Task: estimate the r2SCAN+rVV10 shifted to the HSE06 gap result for C13H16N4O3 (P-1).
Answer: energy at which direct absorption first reaches 1 per micrometre 4.83 eV, calculated absorption threshold measured from the band-gap energy 0.06 eV, energy at which direct absorption first reaches 10 per micrometre 4.84 eV, α at 589 nm (direct transitions only) 0.00 per μm and maximum theoretical PV efficiency for a 0.5-micrometer-thick absorber (direct absorption only) 0.0 %

Q: What does r2SCAN+rVV10 shifted to the HSE06 gap give for plutonium oxychloride (R3̄m)?
A: The energy at which direct absorption first reaches 1 per micrometre is 3.04 eV, the calculated absorption threshold measured from the band-gap energy is 0.05 eV, the energy at which direct absorption first reaches 10 per micrometre is 3.04 eV, the α at 589 nm (direct transitions only) is 0.00 per μm and the maximum theoretical PV efficiency for a 0.5-micrometer-thick absorber (direct absorption only) is 4.1 %.

Q: What does r2SCAN shifted to the HSE06 gap+SOC give for TlPb₈O₄Br₉ (P4/n)?
A: The energy at which direct absorption first reaches 1 per micrometre is 3.40 eV, the calculated absorption threshold measured from the band-gap energy is 0.16 eV, the energy at which direct absorption first reaches 10 per micrometre is 3.64 eV, the α at 589 nm (direct transitions only) is 0.00 per μm and the maximum theoretical PV efficiency for a 0.5-micrometer-thick absorber (direct absorption only) is 1.8 %.

Q: What does r2SCAN+U shifted to the HSE06 gap give for NiSb₂F₈ (C2/c)?
A: The energy at which direct absorption first reaches 1 per micrometre is 5.87 eV, the calculated absorption threshold measured from the band-gap energy is 0.10 eV, the energy at which direct absorption first reaches 10 per micrometre is 6.52 eV, the α at 589 nm (direct transitions only) is 0.00 per μm and the maximum theoretical PV efficiency for a 0.5-micrometer-thick absorber (direct absorption only) is 0.0 %.

Q: What does r2SCAN+U shifted to the HSE06 gap give for CeB₂O₄Cl (P1̄)?
A: The energy at which direct absorption first reaches 1 per micrometre is 6.58 eV, the calculated absorption threshold measured from the band-gap energy is 1.99 eV, the energy at which direct absorption first reaches 10 per micrometre is 7.53 eV, the α at 589 nm (direct transitions only) is 0.00 per μm and the maximum theoretical PV efficiency for a 0.5-micrometer-thick absorber (direct absorption only) is 0.0 %.

Q: What does r2SCAN shifted to the HSE06 gap give for ordered NaAlSe₀.₅S₁.₅ (C2)?
A: The energy at which direct absorption first reaches 1 per micrometre is 4.56 eV, the calculated absorption threshold measured from the band-gap energy is 0.15 eV, the energy at which direct absorption first reaches 10 per micrometre is 5.29 eV, the α at 589 nm (direct transitions only) is 0.00 per μm and the maximum theoretical PV efficiency for a 0.5-micrometer-thick absorber (direct absorption only) is 0.0 %.

Q: What does r2SCAN+rVV10 shifted to the HSE06 gap give for Cs2H2Te (C2/c)?
A: The energy at which direct absorption first reaches 1 per micrometre is 3.81 eV, the calculated absorption threshold measured from the band-gap energy is 0.28 eV, the energy at which direct absorption first reaches 10 per micrometre is 4.04 eV, the α at 589 nm (direct transitions only) is 0.00 per μm and the maximum theoretical PV efficiency for a 0.5-micrometer-thick absorber (direct absorption only) is 0.2 %.

Task: estimate the r2SCAN+U shifted to the HSE06 gap result for UCmO₄ (R3̄m).
Answer: energy at which direct absorption first reaches 1 per micrometre 2.96 eV, calculated absorption threshold measured from the band-gap energy 0.25 eV, energy at which direct absorption first reaches 10 per micrometre 4.04 eV, α at 589 nm (direct transitions only) 0.00 per μm and maximum theoretical PV efficiency for a 0.5-micrometer-thick absorber (direct absorption only) 4.7 %

Q: What does r2SCAN+rVV10 shifted to the HSE06 gap give for C₁₂H₁₁N₃ (P2₁)?
A: The energy at which direct absorption first reaches 1 per micrometre is 3.27 eV, the calculated absorption threshold measured from the band-gap energy is 0.02 eV, the energy at which direct absorption first reaches 10 per micrometre is 3.27 eV, the α at 589 nm (direct transitions only) is 0.00 per μm and the maximum theoretical PV efficiency for a 0.5-micrometer-thick absorber (direct absorption only) is 1.9 %.

Q: What does r2SCAN shifted to the HSE06 gap give for zircon-type PbThV₂O₈ (I4̄m2)?
A: The energy at which direct absorption first reaches 1 per micrometre is 3.92 eV, the calculated absorption threshold measured from the band-gap energy is 0.52 eV, the energy at which direct absorption first reaches 10 per micrometre is 4.06 eV, the α at 589 nm (direct transitions only) is 0.00 per μm and the maximum theoretical PV efficiency for a 0.5-micrometer-thick absorber (direct absorption only) is 0.1 %.

Q: What does r2SCAN+rVV10 shifted to the HSE06 gap give for C13H12Cl2N4OS (P-1)?
A: The energy at which direct absorption first reaches 1 per micrometre is 3.96 eV, the calculated absorption threshold measured from the band-gap energy is 0.08 eV, the energy at which direct absorption first reaches 10 per micrometre is 4.04 eV, the α at 589 nm (direct transitions only) is 0.00 per μm and the maximum theoretical PV efficiency for a 0.5-micrometer-thick absorber (direct absorption only) is 0.1 %.

Task: estimate the r2SCAN+U shifted to the HSE06 gap result for RaCo(SO₄)₂ (P1̄).
Answer: energy at which direct absorption first reaches 1 per micrometre 5.53 eV, calculated absorption threshold measured from the band-gap energy 0.57 eV, energy at which direct absorption first reaches 10 per micrometre 7.18 eV, α at 589 nm (direct transitions only) 0.00 per μm and maximum theoretical PV efficiency for a 0.5-micrometer-thick absorber (direct absorption only) 0.0 %

Q: What does r2SCAN shifted to the HSE06 gap+SOC give for Sr₂PbCdCl₈ (P2/m)?
A: The energy at which direct absorption first reaches 1 per micrometre is 4.50 eV, the calculated absorption threshold measured from the band-gap energy is 0.19 eV, the energy at which direct absorption first reaches 10 per micrometre is 4.57 eV, the α at 589 nm (direct transitions only) is 0.00 per μm and the maximum theoretical PV efficiency for a 0.5-micrometer-thick absorber (direct absorption only) is 0.0 %.

Task: estimate the r2SCAN shifted to the HSE06 gap result for K₂RaF₄ (I4₁/amd).
Answer: energy at which direct absorption first reaches 1 per micrometre 7.69 eV, calculated absorption threshold measured from the band-gap energy 0.13 eV, energy at which direct absorption first reaches 10 per micrometre 8.88 eV, α at 589 nm (direct transitions only) 0.00 per μm and maximum theoretical PV efficiency for a 0.5-micrometer-thick absorber (direct absorption only) 0.0 %

Task: estimate the r2SCAN+rVV10 shifted to the HSE06 gap result for LiAgSnBr4 (Imma).
Answer: energy at which direct absorption first reaches 1 per micrometre 3.54 eV, calculated absorption threshold measured from the band-gap energy 0.17 eV, energy at which direct absorption first reaches 10 per micrometre 3.85 eV, α at 589 nm (direct transitions only) 0.00 per μm and maximum theoretical PV efficiency for a 0.5-micrometer-thick absorber (direct absorption only) 1.0 %

Task: estimate the r2SCAN+rVV10 shifted to the HSE06 gap result for C₁₂H₂₂Br₂ (C2/c).
Answer: energy at which direct absorption first reaches 1 per micrometre 3.59 eV, calculated absorption threshold measured from the band-gap energy 0.00 eV, energy at which direct absorption first reaches 10 per micrometre 3.70 eV, α at 589 nm (direct transitions only) 0.00 per μm and maximum theoretical PV efficiency for a 0.5-micrometer-thick absorber (direct absorption only) 0.9 %

Q: What does r2SCAN shifted to the HSE06 gap+SOC give for CsPb₃Br₇ (C2/m)?
A: The energy at which direct absorption first reaches 1 per micrometre is 2.85 eV, the calculated absorption threshold measured from the band-gap energy is 0.05 eV, the energy at which direct absorption first reaches 10 per micrometre is 3.04 eV, the α at 589 nm (direct transitions only) is 0.00 per μm and the maximum theoretical PV efficiency for a 0.5-micrometer-thick absorber (direct absorption only) is 6.2 %.

Task: estimate the r2SCAN+rVV10 shifted to the HSE06 gap result for C₁₃H₁₂N₄O₄ (P2₁).
Answer: energy at which direct absorption first reaches 1 per micrometre 2.95 eV, calculated absorption threshold measured from the band-gap energy 0.00 eV, energy at which direct absorption first reaches 10 per micrometre 3.00 eV, α at 589 nm (direct transitions only) 0.00 per μm and maximum theoretical PV efficiency for a 0.5-micrometer-thick absorber (direct absorption only) 5.2 %

Task: estimate the r2SCAN shifted to the HSE06 gap result for RaNb₂O₆ (P2₁/c).
Answer: energy at which direct absorption first reaches 1 per micrometre 4.80 eV, calculated absorption threshold measured from the band-gap energy 0.70 eV, energy at which direct absorption first reaches 10 per micrometre 5.03 eV, α at 589 nm (direct transitions only) 0.00 per μm and maximum theoretical PV efficiency for a 0.5-micrometer-thick absorber (direct absorption only) 0.0 %

Task: estimate the r2SCAN+U shifted to the HSE06 gap result for Tl2Mn3F8 (C2/m).
Answer: energy at which direct absorption first reaches 1 per micrometre 4.63 eV, calculated absorption threshold measured from the band-gap energy 0.38 eV, energy at which direct absorption first reaches 10 per micrometre 6.13 eV, α at 589 nm (direct transitions only) 0.00 per μm and maximum theoretical PV efficiency for a 0.5-micrometer-thick absorber (direct absorption only) 0.0 %

Q: What does r2SCAN+rVV10 shifted to the HSE06 gap give for KTb(C₂O₄)(SO₄)·H₂O (P2₁/c) (remark: 4f levels left out)?
A: The energy at which direct absorption first reaches 1 per micrometre is 5.21 eV, the calculated absorption threshold measured from the band-gap energy is 0.15 eV, the energy at which direct absorption first reaches 10 per micrometre is 6.47 eV, the α at 589 nm (direct transitions only) is 0.00 per μm and the maximum theoretical PV efficiency for a 0.5-micrometer-thick absorber (direct absorption only) is 0.0 %.

Q: What does r2SCAN+rVV10 shifted to the HSE06 gap give for C9H9N3O2S2 (P-1)?
A: The energy at which direct absorption first reaches 1 per micrometre is 4.38 eV, the calculated absorption threshold measured from the band-gap energy is 0.08 eV, the energy at which direct absorption first reaches 10 per micrometre is 4.51 eV, the α at 589 nm (direct transitions only) is 0.00 per μm and the maximum theoretical PV efficiency for a 0.5-micrometer-thick absorber (direct absorption only) is 0.0 %.

Q: What does r2SCAN shifted to the HSE06 gap give for Gd(OH)Se (P2₁/m)?
A: The energy at which direct absorption first reaches 1 per micrometre is 3.85 eV, the calculated absorption threshold measured from the band-gap energy is 0.72 eV, the energy at which direct absorption first reaches 10 per micrometre is 4.18 eV, the α at 589 nm (direct transitions only) is 0.00 per μm and the maximum theoretical PV efficiency for a 0.5-micrometer-thick absorber (direct absorption only) is 0.1 %.

Q: What does r2SCAN shifted to the HSE06 gap give for ordered Cs₀.₅Rb₀.₅ReO₄ (R3̄m)?
A: The energy at which direct absorption first reaches 1 per micrometre is 6.09 eV, the calculated absorption threshold measured from the band-gap energy is 0.12 eV, the energy at which direct absorption first reaches 10 per micrometre is 6.09 eV, the α at 589 nm (direct transitions only) is 0.00 per μm and the maximum theoretical PV efficiency for a 0.5-micrometer-thick absorber (direct absorption only) is 0.0 %.

Task: estimate the r2SCAN+U shifted to the HSE06 gap result for Cs₃K₂VF₉ (C2/m).
Answer: energy at which direct absorption first reaches 1 per micrometre 4.24 eV, calculated absorption threshold measured from the band-gap energy 0.84 eV, energy at which direct absorption first reaches 10 per micrometre 6.59 eV, α at 589 nm (direct transitions only) 0.00 per μm and maximum theoretical PV efficiency for a 0.5-micrometer-thick absorber (direct absorption only) 0.1 %

Q: What does r2SCAN shifted to the HSE06 gap+SOC give for BiGaSnO₅ (C2/c)?
A: The energy at which direct absorption first reaches 1 per micrometre is 3.32 eV, the calculated absorption threshold measured from the band-gap energy is 0.55 eV, the energy at which direct absorption first reaches 10 per micrometre is 3.64 eV, the α at 589 nm (direct transitions only) is 0.00 per μm and the maximum theoretical PV efficiency for a 0.5-micrometer-thick absorber (direct absorption only) is 2.6 %.

Task: estimate the r2SCAN shifted to the HSE06 gap result for K4Ta2O7 (C2/m).
Answer: energy at which direct absorption first reaches 1 per micrometre 5.99 eV, calculated absorption threshold measured from the band-gap energy 0.66 eV, energy at which direct absorption first reaches 10 per micrometre 6.59 eV, α at 589 nm (direct transitions only) 0.00 per μm and maximum theoretical PV efficiency for a 0.5-micrometer-thick absorber (direct absorption only) 0.0 %

Task: estimate the r2SCAN shifted to the HSE06 gap result for Cs2LiAgF4 (I-4).
Answer: energy at which direct absorption first reaches 1 per micrometre 5.56 eV, calculated absorption threshold measured from the band-gap energy 0.88 eV, energy at which direct absorption first reaches 10 per micrometre 7.46 eV, α at 589 nm (direct transitions only) 0.00 per μm and maximum theoretical PV efficiency for a 0.5-micrometer-thick absorber (direct absorption only) 0.0 %

Q: What does r2SCAN+rVV10 shifted to the HSE06 gap give for C₂₂H₃₂N₄O₄ (P1̄)?
A: The energy at which direct absorption first reaches 1 per micrometre is 4.32 eV, the calculated absorption threshold measured from the band-gap energy is 0.00 eV, the energy at which direct absorption first reaches 10 per micrometre is 4.46 eV, the α at 589 nm (direct transitions only) is 0.00 per μm and the maximum theoretical PV efficiency for a 0.5-micrometer-thick absorber (direct absorption only) is 0.0 %.

Q: What does r2SCAN+rVV10 shifted to the HSE06 gap give for KBiCdCl₆ (P3̄1c)?
A: The energy at which direct absorption first reaches 1 per micrometre is 5.10 eV, the calculated absorption threshold measured from the band-gap energy is 0.09 eV, the energy at which direct absorption first reaches 10 per micrometre is 5.21 eV, the α at 589 nm (direct transitions only) is 0.00 per μm and the maximum theoretical PV efficiency for a 0.5-micrometer-thick absorber (direct absorption only) is 0.0 %.

Task: estimate the r2SCAN+U shifted to the HSE06 gap result for FeV₆Sb₃O₂₄ (R3).
Answer: energy at which direct absorption first reaches 1 per micrometre 3.90 eV, calculated absorption threshold measured from the band-gap energy 0.18 eV, energy at which direct absorption first reaches 10 per micrometre 4.40 eV, α at 589 nm (direct transitions only) 0.00 per μm and maximum theoretical PV efficiency for a 0.5-micrometer-thick absorber (direct absorption only) 0.1 %

Task: estimate the r2SCAN+rVV10 shifted to the HSE06 gap result for C10H11F3O2S (P21).
Answer: energy at which direct absorption first reaches 1 per micrometre 4.70 eV, calculated absorption threshold measured from the band-gap energy 0.03 eV, energy at which direct absorption first reaches 10 per micrometre 5.02 eV, α at 589 nm (direct transitions only) 0.00 per μm and maximum theoretical PV efficiency for a 0.5-micrometer-thick absorber (direct absorption only) 0.0 %